Q: What does ωB97M-V//PBE0-D3(BJ) give for the gas-phase reaction SeCl(OtBu) → SeCl + OtBu (remark: not checked against measurements)?
A: The DH_298 (bond dissociation enthalpy) is 230.8 kJ mol⁻¹, the reaction Gibbs energy, ΔrG, at T = 298 K and p = 1 bar is 182 kJ mol⁻¹, the reaction Gibbs energy, ΔrG, at T = 500 K and p = 1 bar is 147 kJ mol⁻¹ and the reaction Gibbs energy, ΔrG, at T = 700 K and p = 1 bar is 113 kJ mol⁻¹.

Q: What does r2SCAN+rVV10 give for C₂H₄ on alpha-cristobalite SiO₂(101) bearing 4.9 surface Si-CH₃ groups per nm² (coverage 0.61 per nm², intact)?
A: The nearest nonbonded approach of adsorbate C to surface H is 2.71 Å, the largest adsorption-induced change in C-H bond length is 0.003 Å and the largest change in C-C bond length on adsorption is 0.000 Å.

Q: What does HSE06 on r2SCAN+rVV10 geometries give for the polar Pca2₁ phase of ZrO₂ with 3.12 cat.% Mg and compensating vacancies on 1.56% of O sites ((111) film at -2% biaxial strain, one quasi-random Zr31MgO63 cell, lowest unconstrained path found for polarization reversal in 32 formula units) (remark: not checked against measurements; its saddle is one of uniform reversal)?
A: The ΔEsw (switching barrier) is 17.5 meV per formula unit.

Q: What does transition-state theory on r2SCAN+rVV10 give for the reaction [C3H7O]* + Hf(NMe2)4 → NMe2* + [C3H7O]Hf(NMe2)3 (Hf(NMe2)4 = tetrakis(dimethylamido)hafnium) at a full inhibitor layer of isopropanol (bound by iPrOH → C3H7O* + ½ H2; 4.0 per nm²) on clean tungsten (110) surface (1.48 nm² cell, gas at 10 Pa) (remark: not checked against measurements; a structure isn't fully relaxed; from a constrained structure, not a true saddle; includes a rearrangement of the surface; the final products' energy is unknown; the top may be a constrained point on the way into the layer; with estimated vibrations)?
A: The log10 of the net rate per site in s⁻¹ at 150 °C, ignoring competing reactions is -27.4, the log10 of the net rate per site in s⁻¹ at 250 °C, ignoring competing reactions is -23.4 and the log10 of the net rate per site in s⁻¹ at 350 °C, ignoring competing reactions is -20.7.